First-principles data

B1 BaO with 2 substitutional Mg on the Ba sublattice per 16-formula-unit supercell, SG Cm, 1 SQS cell, unstressed by r2SCAN+rVV10 (remark: not checked against measurements) → effective coordination number of Ba 5.7, largest displacement of Ba from its ideal site 0.29 Å, largest displacement of O from its ideal site 0.38 Å
polar orthorhombic (Pca21) Hf$_{0.5}$Zr$_{0.5}$O$_{2}$ with Ba on 3.12% of the cation sites and compensating vacancies on 1.56% of the O sites, in-plane lattice fixed to the polar phase's (111) plane at -2% biaxial strain, most stable orientation of this phase, one Zr$_{16}$Hf$_{15}$BaO$_{63}$ special quasirandom structure by r2SCAN+rVV10 → effective coordination number of Ba 6.9, mean bond length of Ba 2.579 Å, effective coordination number of Hf 6.7, mean bond length of Hf 2.115 Å, effective coordination number of Zr 6.7, mean bond length of Zr 2.131 Å
antipolar orthorhombic (Pbca) HfO2 with Ba on 6.25% of the cation sites and compensating vacancies on 3.12% of the O sites, clamped to the polar phase's (001) plane at 0% biaxial strain, in its own lowest orientation, one quasi-random Hf30Ba2O62 cell by r2SCAN+rVV10 → effective coordination number of Ba 7.1, mean bond length of Ba 2.629 Å, effective coordination number of Hf 6.5, mean bond length of Hf 2.128 Å, effective coordination number of O 3.2, mean bond length of O 2.128 Å